Simulation summary

compound	symmetry	theory	remark	alloy formation enthalpy from the I4/mmm parent compounds Cs2SnCl2I2 and Cs2SnBr2I2 [meV atom⁻¹]
Cs4Sn2Br3ClI4	C2/m, monoclinic	B1WC	doubtful: it includes the strain energy of another functional's geometry	0.627
Cs2SnBrClI2	C2/m	LDA	-	2.766